Computed values

Bi4Te4SO (space group P2/m) / HSE06+D3(BJ) (remark: doubtful: the cell and its end members may not have kept one structure) / mixing enthalpy with respect to R-3m Bi2Te2S and R-3m Bi2Te2O 23.67 meV/atom